Computed values

## Co3 Ni4 [R3], under +4.5% shear between [11̄00] and [0001]
PBEsol+DMFT results
largest lasting moment of a d shell in the paramagnet: 0.989 μB
largest instantaneous moment of a d shell: 1.666 μB
mass enhancement of the quasiparticles: 2.393